Simulation summary

Calculations on intermetallic Ca2AuAl (space group Amm2) with r2SCAN yield a worst-axis resistivity scaling figure of merit ρ0 × λ of 23.1 ×10⁻¹⁶ Ω m².
With r2SCAN, we obtain for Ba2Sr3Au2 (space group C2/m) a net spin magnetisation including spin-orbit coupling of 0.40 μB per formula unit.
With r2SCAN+rVV10, we obtain for ReNClF5 (space group P21/m) a Re-site Vzz of -43.1 ×10²¹ V/m², a quadrupole asymmetry parameter for rhenium of 0.02, a magnitude of CQ(Re) of 2023 MHz, a highest ν_NQR(Re) of 607 MHz, a N-site Vzz of 3.14 ×10²¹ V/m² and a quadrupole asymmetry parameter for nitrogen of 0.01.
Calculations on lead zinc nickel oxide (PbZnNiO4) (space group Imma) with r2SCAN+U yield an electron effective mass mn* (density of states) of 0.25 mₑ, an effective density of states for electrons at T = 300 K of 3.1e+18 cm^-3, an energy of the next same-spin conduction band above the lowest conduction band of 1.96 eV, an effective mass of a hole (m*h) of 2.2 mₑ, a valence-band density-of-states effective mass of 5.8 mₑ and an effective valence band density of states (300 K) of 3.5e+20 cm^-3.
Calculations on Y3Pt2CuIn3 (space group P-62m) with r2SCAN yield a mean atoms-in-molecules (AIM) basin volume for Y of 15.3 Å3, a mean atoms-in-molecules (AIM) basin volume for Pt of 28.8 Å3, a mean atoms-in-molecules (AIM) basin volume for Cu of 17.9 Å3 and a mean atoms-in-molecules (AIM) basin volume for In of 23.4 Å3.
With r2SCAN, we obtain for Y(SeO3)F (space group P21/c) a C44 of 42.7 GPa, a C55 of 32.5 GPa, a C66 of 41.6 GPa, a C15 of -7.3 GPa, a C25 of -12.8 GPa and a C35 of -12.3 GPa.
Calculations on intermetallic HfGa2 (space group Cmmm) with r2SCAN yield an ε2 at 3 eV excluding the intraband (Drude) term of 21 and an ε2 at 5 eV excluding the intraband (Drude) term of 10.
With r2SCAN+rVV10, we obtain for C6H8MnN10O2 (space group Aea2) an avg. spin mag. moment per Mn (own + induced) of 5 μB.
Calculations on intermetallic La6GaAl (space group I4/mmm) with r2SCAN yield a C11 of 52.7 GPa, a C12 of 23.6 GPa, a C13 of 29.4 GPa, a C33 of 37.8 GPa, a C44 of 33.7 GPa and a C66 of 13.9 GPa.
Calculations on C17H16Br2N2O2Zn (space group P-1) with r2SCAN+rVV10 yield a nitrogen 2p occupation number per atom of 3.7, an occupied N 2p band centre relative to the VBM of -5.15 eV, a hydrogen 1s occupation number per atom of 0.7, an occupied H 1s band centre relative to the VBM of -6.08 eV, a zinc 3d occupation number per atom of 10 and an occupied Zn 3d band centre relative to the VBM of -5.13 eV.
Calculations on Fe7Si2O12 (space group C2/c) with r2SCAN+U yield a saturation magnetisation μ_0M_s of 1.08 T.
With r2SCAN, we obtain for barium bismuth gallium oxide (BaBiGaO4) (space group P2_1/m) an electron effective mass along a of 0.55 mₑ, a me* along b of 0.98 mₑ and an out-of-plane (⊥ ab) electron effective mass m* of 28 mₑ.
With r2SCAN, we obtain for thallium uranium oxide (Tl2U2O7) (space group Imma) a uranium 5f occupation number per atom of 2.5, an occupied U 5f band centre relative to the VBM of -1.96 eV, an oxygen 2p occupation number per atom of 4.5 and an occupied O 2p band centre relative to the VBM of -2.27 eV.
With r2SCAN+U+rVV10, we obtain for CsCrVCl6 (space group P312) an ab-plane effective electron mass of 21 mₑ and an effective mass of electrons along the crystallographic c axis of 20 mₑ.
Calculations on Ni3Mn3Te2O16 (space group Cm) with r2SCAN+U yield an average partial charge on nickel by Bader partitioning of 1.44 e, an average partial charge on manganese by Bader partitioning of 2.01 e, an average partial charge on tellurium by Bader partitioning of 3.39 e and an average partial charge on oxygen by Bader partitioning of -1.07 e.
With r2SCAN+rVV10, we obtain for potassium mercury thallium telluride (KHgTlTe) (space group F-43m) a me* of 0.35 mₑ.